First-principles data

Ni8Cu3 [C2/m], neutral Cu vacancy (next to 2 Cu and 10 Ni), 33-atom cell; DFT-HSE06; net μ_spin per cell: 19.97 Bohr magnetons; highest spin moment of any atom: 1.029 Bohr magnetons
I [Cmcm, #63], substitutional tellurium (site 2 of 2), 1 in 32; r2SCAN+D3(BJ); net μ_spin per cell: 1 Bohr magnetons; highest spin moment of any atom: 0.401 Bohr magnetons
FeGa5 [I4/mcm, #140], silicon at the gallium position (2-fold site), 1 in 20; HSE12s (remark: doubtful); net μ_spin per cell: 10.06 Bohr magnetons
FeIrO4 [I41md], Mn substituting for Fe, 1 in 4; DFT-HSE06 (remark: doubtful); net μ_spin per cell: 0.998 Bohr magnetons; highest spin moment of any atom: 2.949 Bohr magnetons
NaLa2FeO6 [R-3, #148], neutral antisite iron on the lanthanum sublattice, 30-atom cell; r2SCAN+rVV10; net μ_spin per cell: 14 Bohr magnetons; highest spin moment of any atom: 3.974 Bohr magnetons
BaCoSO [P2_1/m, #11], chlorine at the sulfur position, 1 in 8; r2SCAN+rVV10; net μ_spin per cell: 1 Bohr magnetons; highest spin moment of any atom: 2.265 Bohr magnetons
Cs2PbCrCl6 [I4/m, #87], gold at the lead position, 1 in 4; HISS; net μ_spin per cell: 15 Bohr magnetons; highest spin moment of any atom: 3.598 Bohr magnetons
Sr2Bi2O5 [Pnma, #62], cadmium at the bismuth position (site 2 of 2), 1 in 8; DFT-r2SCAN; net μ_spin per cell: 0.949 Bohr magnetons; highest spin moment of any atom: 0.358 Bohr magnetons
Mg3V2O8 [Cmce, #64], hafnium at the vanadium position, 1 in 4; DFT-PBEsol; net μ_spin per cell: 1 Bohr magnetons; highest spin moment of any atom: 0.269 Bohr magnetons
double perovskite Sr2AlNbO6, phosphorus at the oxygen position, 1 in 24; DFT (LDA); net μ_spin per cell: 1.001 Bohr magnetons; highest spin moment of any atom: 0.271 Bohr magnetons
Al2SiTe [I-42d, #122], germanium at the aluminum position, 1 in 16; DFT-r2SCAN (remark: doubtful); net μ_spin per cell: 0.333 Bohr magnetons; highest spin moment of any atom: 0.063 Bohr magnetons
thortveitite-type Sc2Si2O7, chromium at the scandium position, 1 in 8; vdW-DF-cx; net μ_spin per cell: 3 Bohr magnetons; highest spin moment of any atom: 2.800 Bohr magnetons
pyrite-type SnO2 [Pa-3], Ir substituting for Sn, 1 in 8; DFT (LDA); net μ_spin per cell: 1.031 Bohr magnetons; highest spin moment of any atom: 0.444 Bohr magnetons
Zr3GeO8 [Fmm2, #42], bromine at the oxygen position (4-fold site), 1 in 16; optB88-vdW; net μ_spin per cell: 1 Bohr magnetons; highest spin moment of any atom: 0.310 Bohr magnetons
SnPS3, thallium at the tin position in a sheet, 25% Tl; SCAN; net μ_spin per cell: 1 Bohr magnetons; highest spin moment of any atom: 0.223 Bohr magnetons
LiH3NI [P2_1, #4], neutral hydrogen vacancy (site 1 of 3), 24-atom cell; DFT (LDA); net μ_spin per cell: 1 Bohr magnetons